Calculated properties

TASK on r2SCAN geometries predicts that bulk GaSb (F-43m) in which 3.12% of the gallium sites are occupied by lead (impurity density 5.5×10²⁰ cm⁻³) (periodic array of neutral dopants, at the undoped r2SCAN+rVV10 lattice, no spin-orbit coupling) (remark: not checked against measurements; its carriers are neither clearly free nor bound) has a theoretical bandgap shift upon doping, measured between the host-like band edges of -0.071 eV.
r2SCAN+rVV10 with PBEsol's Born charges and ε∞ predicts that rock-salt MgO with 2 B for Mg and 2 N for O in 16 formula units (lowest arrangement found, stress-free, space group Cc, pseudocubic axes a ≤ b ≤ c, single domain at 0 K and fixed strain) (remark: not checked against measurements; the rock-salt cell is probably only metastable; r2SCAN+rVV10 misses the rise in permittivity seen in real (Be,Mg)O films) has a ΔD/(ε0 ΔE) along c between E = ±1 MV/cm of 10.4, an induced polarization at 1 MV/cm in the stiffer direction along the c axis of 0.83 μC/cm2, a stored energy per unit volume at 1 MV/cm applied along c in the stiffer sense of 0.41 J/cm³, a field-induced polarization at 1 MV/cm along c (softer field polarity) of 0.83 μC/cm2 and an ESD at 1 MV/cm (along c, softer polarity) of 0.42 J/cm³.
RPBE on r2SCAN geometries predicts that Ga_Ti substitutional defect in amorphous Ti42C17N41 (average over sites) (remark: not checked against measurements; a learned potential made the glass; sites were chosen for an easy hop of the host's atom) has an energy gained on bringing a Ti vacancy from far away to a neighbouring site of 0.30 eV.
harmonic transition-state theory on optB88-vdW//rev-vdW-DF2 gives the reaction Al(EtCp)(CH3)* → Al(CH3)* + (EtCp)* on Al-terminated NiAl(100) (remark: the same calculation in rev-vdW-DF2 missed its lab check on barriers; an adsorbate's ring lies on the surface, and has nearly left its metal) a log10 of the forward rate constant in s⁻¹ at 200 °C of 9.2, a log10 of the forward rate constant in s⁻¹ at 300 °C of 10.0 and a log10 of the forward rate constant in s⁻¹ at 400 °C of 10.6.
rev-vdW-DF2 gives a bilayer of H-WSeTe (Se-W-Te from the bottom) on H-WSeTe (Te-W-Se from the bottom) sliding from AbA BaB to AbA CbC stacking (stacking sequence read from the bottom up, capital letters denote anions) (remark: not checked against measurements; sensitive to the choice of valence shells) an interlayer binding energy per unit area in the AbA BaB configuration of 22.63 meV/Å², an interlayer slip barrier from AbA BaB stacking of 23.96 meV per unit cell, a sliding energy barrier per unit area from AbA BaB stacking of 2.374 meV/Å², a sliding barrier ΔE from the AbA CbC state of 9.46 meV per unit cell and an interlayer τ_max (sliding from AbA BaB) of 513 MPa.
rev-vdW-DF2 gives SiF3 adsorbed on the Si-terminated TaSi2(10-12) surface pre-covered by 3.9 Cl nm⁻² (lateral cell area: 1.53 nm²) a shortest bond between an Si atom of the adsorbate and an Si atom of the surface of 2.34 angstrom and a longest intra-adsorbate F-Si bond length of 1.61 angstrom.
r2SCAN ΔSCF on r2SCAN+rVV10 geometries predicts that a C atom (in C8H24GeO2SbSi2; bonded to 3 H and Si; one of 6 alike) of the adsorbed product of the step O-Ge(OMe)3* + Sb(SiMe3)3 → O-Ge(OMe)2(Sb(SiMe3)2)* + SiMe3(OMe) (earlier: Ge(OMe)4 binds at O-H and loses OMe as MeOH) on OH-terminated α-cristobalite SiO2(101) bearing 4.9 single Si–OH groups per square nanometer (adsorption density 0.61 nm⁻²) (remark: not checked against measurements; the product may have lower forms) has an initial-state part of the C 1s shift (relative to C bonded to 3 H and Si in gaseous Sb(SiMe3)3) of 0.75 eV.
binary-encounter-Bethe (BEB) theory on G0W0 levels//ωB97X-D3(BJ) gives gaseous SiCl(SH) (name: chloro(sulfanyl)silicon) (remark: not checked against measurements) a σ_ion (total, electron impact, 10 eV) of 0.0882 Å², a σ_ion (total, electron impact, 12 eV) of 0.711 Å², a σ_ion (total, electron impact, 15 eV) of 2.41 Å², a σ_ion (total, electron impact, 20 eV) of 5.30 Å², a σ_ion (total, electron impact, 30 eV) of 8.83 Å² and a σ_ion (total, electron impact, 50 eV) of 11.1 Å².
r2SCAN predicts that LiTaO3 (R3c) (LiNbO3 prototype, isotropic in-plane tensile strain in (11-20), out-of-plane dimension relaxed) has a dilatation (V − V0)/V0 at ε_biaxial = 0.8% of 1.1 %, a dilatation (V − V0)/V0 at ε_biaxial = 2% of 2.9 %, a dilatation (V − V0)/V0 at ε_biaxial = 4% of 5.8 % and a dilatation (V − V0)/V0 at ε_biaxial = 6% of 9.0 %.
HSE06 (partly with r2SCAN force constants) + T-matrix and Boltzmann transport gives a Cd_Si center in zinc-blende GeSi (ordered approximant, net defect charge -2 e, 1×10²⁶ defects/m³, e-ph scattering omitted) (remark: the same calculation in r2SCAN missed its lab check on dopants that give free carriers; the real, disordered material conducts heat much less well) a κL (300 K, defect mass perturbation only) of 64.2 W/m-K and a phonon thermal conductivity at room temperature with defect-induced force-constant changes but no mass difference of 60.0 W/m-K.
PBEsol predicts that a single Os atom adsorbed on Cu(110) (remark: the same calculation in r2SCAN+rVV10 missed its lab check on metal adatoms; the adatom is metastable, as it's lower once it enters or rearranges the surface) has an E_ads (vs. isolated atom, negative = bound) of -5.781 eV.
rev-vdW-DF2 gives an ordered monolayer of the carboxylic acid C13H23F3O2 (R-COOH → RCOO* + ½ H2, R = 12,12,12-trifluorododecyl) on pristine Rh(111) (surface density 4.6 molecules per nm², 2 in each cell) (remark: this kind of calculation missed its lab check; such tilts were far too large) a mean polar angle of the tail axes w.r.t. the surface normal of 31.5 deg.
RPBE//rev-vdW-DF2 gives CHCHCCHCHCHC* → CCHCHCHC* + C2H2* on Pt(111) a forward activation barrier from the adsorbed reactant of 1.25 eV.
rev-vdW-DF2 gives the reaction PtCl2(CO)2* → PtCl2(CO)* + CO* on Si-terminated PtSi(011) (axes b < a < c) precovered with 2.5 H per nm² (lateral cell area: 1.58 nm²) (remark: this method missed its lab check on clean surfaces' barriers; a pose with a barely broken bond is lower; an adsorbed state may be short-lived; it may split as it lands; a lower path, on which other bonds change too, may exist) a forward activation barrier from the adsorbed reactant of 0.38 eV.
transition-state theory on r2SCAN+rVV10 predicts that one Cl2 molecule in phosphosilicate glass (PSG) with P:Si = 1:8 (Si32P4O74 model) (at one cell's bottleneck, in a ring of 9 Si, 1 P and 10 O atoms, centred 2.17 Å from the nearest atom of the undisturbed glass, closest contact Cl to O 2.72 Å) (remark: not checked against measurements; the glass is a bond-switching model; uncertain by an order of magnitude or more; a real film may be far more permeable) has a cell-specific log10 permeability (mol/(m s Pa), dilute gas, T = 25 °C) of -36.2, a cell-specific log10 permeability (mol/(m s Pa), dilute gas, T = 200 °C) of -28.8, a cell-specific log10 permeability (mol/(m s Pa), dilute gas, T = 400 °C) of -24.9 and a cell-specific log10 permeability (mol/(m s Pa), dilute gas, T = 900 °C) of -20.9.
PBEsol predicts that the band of the wag of NH2 bonded to Hf and Si (one mode per cell) at the reacting site before the step N-Hf(NH2)(NMe2)2* + NH3 → N-Hf(NH2)2(NMe2)* + HNMe2 (earlier: Hf(NMe2)4 binds at N-H and loses NMe2 as HNMe2, then NH3 replaces the grafted group's NMe2 with NH2, releasing HNMe2) on β-Si3N4(0001) with 6.0 NH2/nm² and 6.0 NH/nm² (A_cell = 1.5 nm²) (remark: such values missed their lab check in r2SCAN+rVV10) has a harmonic frequency of 784 cm-1.
HSE06 predicts that Si on C's site next to interstitial H in 4H-SiC (P63mc) (on the hexagonal site of C, net spin 0 μB at charge +1 and 1 μB at charge 0, in a metastable form at charge +1) (remark: one charge is never the lowest (negative U); one vibration describes it poorly; from an extrapolated curve; such values missed their lab check) has a dimensionless Huang–Rhys coupling constant S for the defect relaxing in charge state 0 from its charge +1 geometry of 15.
HSE06 gives an As_O center in cubic In2O3 (total magnetic moment 1 μB for q = +2 and 0 μB for q = +1) (remark: it has rearranged away from the named sites; one charge is never the lowest (negative U)) a mass-weighted structural difference ΔQ = (Σ mi ΔR_i²)^½ between charge states +2 and +1 of 2.63 amu^½ Å and a ΔR_max between charge states +2 and +1 of 0.12 angstrom.
rev-vdW-DF2 gives CH3 adsorbed on Si-terminated tetragonal WSi2(112) precovered with 4.8 CH per nm² (1.24 nm² cell) (remark: the surface itself rearranges) a q_ads (Bader) of -0.65 e, an adsorption-induced work function change of -0.10 eV and a highest unscaled harmonic adsorbate frequency ω_max of 3020 cm-1.
r2SCAN + T-matrix and Boltzmann transport gives interstitial Fe in wurtzite GaN (P63mc) (charge +1, 3 unpaired electrons, no free-carrier scattering, 1e20 defects/cm³, averaged over directions) (remark: this method missed its lab check on dopants that give free carriers; the defect's scattering is probably a little low; leaves out scattering by the defect's spin or reorientation) a phonon thermal conductivity at room temperature with mean free paths limited to 20 nm by boundary scattering of 14.6 W/m-K, a phonon thermal conductivity at room temperature with mean free paths limited to 100 nm by boundary scattering of 29.7 W/m-K and a phonon thermal conductivity at room temperature with mean free paths limited to 1000 nm by boundary scattering of 55.8 W/m-K.
harmonic transition-state theory on rev-vdW-DF2 predicts that the reaction CH3OH* → CH2OH* + H* on Mo(321) precovered with 1.2 C6H6 per nm² (1.67 nm² cell) (remark: this method missed its lab check on clean surfaces' barriers) has a log10 of the forward rate constant in s⁻¹ at 200 °C of 6.8, a log10 of the forward rate constant in s⁻¹ at 300 °C of 7.7, a log10 of the forward rate constant in s⁻¹ at 400 °C of 8.4 and a common logarithm of the rate constant of the back reaction in s⁻¹ per site, at 300 °C and unit coverages of 1.5.
ωB97M-V/SMD//B3LYP-D4 predicts that the aqueous oxidation of the Ge-Ge bond of Ge(OGeH3)(GeH3)2-GeH3 (a cluster model of germanium under its native oxide) by HO2⁻ (1 M etchant, +3 explicit H2O, multi-step oxidation) (remark: this method missed its lab check; no saddle was found, so a constrained structure stands in for it) has a ΔG‡(TS1) vs. separated reactants (Ge–O formation, 25 °C) of 21.5 kJ mol⁻¹.
r2SCAN gives an In atom (bonded to 5 O; 3.56 Å from the defect) at an O vacancy holding two H (charge +2; as one H on metal and a hydroxyl; the missing O was bonded to 3 In and 1 Ga; nearest metals In at 2.1 Å, Ga at 2.2 Å, In at 2.2 Å, In at 2.5 Å and In at 3.4 Å) in In-Ga-O in the amorphous phase (In:Ga at. ratio 3:1) (remark: not checked against measurements; a learned potential made the glass; without the cell's charged background, about 0.2 eV higher per unit of positive charge; with the core hole its sign may differ) an initial-state In 1s core-level shift (CLS) from the mean In binding energy in the defect-free film of 0.20 eV and an initial-state In 1s core-level shift (CLS) from the same atom's binding energy in the pristine structure of 0.03 eV.
r2SCAN gives interstitial H in amorphous In-Hf-Zn-O with an In:Hf:Zn atomic ratio of 3:1:2 (averaged over oxygen sites bound to 1 indium, 1 hafnium and 2 zinc atoms) (remark: a learned potential made the glass; not checked against measurements) an energy relative to the average O site, charge +1 of 0.07 eV.
r2SCAN gives Ti at the Σ3 (112)[1-10] symmetric tilt grain boundary in fcc Ir (substituting on the most open Ir site, one solute atom per 0.72 nm²) (remark: this method missed its lab check) a solute binding energy relative to a substitutional site in bulk Ir, negative if bound of 0.30 eV.
r2SCAN+rVV10 on rescaled r2SCAN geometries predicts that one B atom captured by the Al monovacancy in AuAl2 (Fm-3m) (B coordinated by 7 Al and 1 Au, one Au displaced from its site onto the Al sublattice, vacancy formation energy included, B from B2H6 with H2 as by-product, removed Al referenced to elemental Al) (remark: not checked against measurements) has a heat of solution without zero-point correction of 2.48 eV and a dissolution energy with r2SCAN zero-point correction of 2.11 eV.
r2SCAN predicts that Bi dissolved in NiSi (Pnma) (chemical potentials bounded by the elemental phases or spontaneous vacancy formation, competing compounds not considered) (remark: this method missed its lab check) has an equilibrium activation energy for diffusion by the Si vacancy mechanism, relative to its most stable site (Ni-rich limit) of 1.46 eV and an activation energy for Si-vacancy-mediated diffusion at equilibrium under Si-rich conditions, referenced to the most stable site of 2.40 eV.
DD-PBE0 on HSE06 geometries predicts that the F_O–N_O center in baddeleyite (ZrO2) (charge -1, spin 1/2, on the O site with 4 Zr at a mean 2.21 Å and the O site with 3 Zr at a mean 2.09 Å, about C1 symmetry, nucleus: Zr with 7 O at 2.08 to 2.26 Å, 3.24 Å from the atom with the most spin) (remark: hardly checked against measurements for such a metal; much of the isotropic part may be the PAW potential's error; the isotropic part is numerically unsure by about 3 MHz; the orbital term is left out, and may be large; the isotropic part lacks core polarization) has an a_iso(⁹¹Zr) of 33.1 MHz.
r2SCAN+rVV10 gives the etch step F(g) → F (on the site's own Ge), with the surface's Si-Si and Ge-F parted, and Si-F formed (the first reaction of F• near the Ge-Si back bond of (*Si)GeF3; once the site has reacted with 2 F2; Ge in place of the reacting Si atom) on Si(100)-(2×1), with one F on each dimer atom (1.18 nm² cell) a length of the newly formed Ge-F bond in the product of 1.70 angstrom.
HSE06 on r2SCAN geometries gives a Zn atom (bonded to 4 O; 2.62 Å from the defect) at an O vacancy with one H 2.3 Å away (charge -1; as H on metal; the missing O was bonded to 2 In and 1 Zn; the metals nearest to the vacant site are In at 1.6 Å, In at 1.8 Å, Zn at 2.3 Å, Zn at 2.8 Å and Zn at 3.3 Å) in amorphous In-Ga-Zn oxide (In:Ga:Zn = 2:1:2) (remark: such values missed their lab check; a learned potential made the glass; metals trap two of the electrons, and in HSE06 such forms are almost never as stable as charge +1) a ⁶⁷Zn C_Q of -14.4 MHz.
rev-vdW-DF2 gives an ordered monolayer of the alkyne C14H26 (C-H* + R-C≡CH → C-CH=CHR*, R = dodecyl) on H-covered diamond(111) with one H per top C site (surface density 5.21 molecules per nm², 2 in each cell) (remark: this kind of calculation missed its lab check) a monolayer height, measured from the uncoated surface's highest atom to the molecules' highest atom with H omitted of 16.6 angstrom.
G0W0@ωB97X-D3(BJ)//ωB97X-D3(BJ) gives gaseous In(dmae) (name: (2-dimethylaminoethoxo)indium) (remark: not checked against measurements) a binding energy of occupied level 14, counted from the highest, with levels of like energy grouped of 21.0 eV, a binding energy of occupied level 15, counted from the highest, with levels of like energy grouped of 23.2 eV, a binding energy of occupied level 16, counted from the highest, with levels of like energy grouped of 23.6 eV, a binding energy of occupied level 17, counted from the highest, with levels of like energy grouped of 23.8 eV, a binding energy of occupied level 18, counted from the highest, with levels of like energy grouped of 28.7 eV and a binding energy of occupied level 19, counted from the highest, with levels of like energy grouped of 29.4 eV.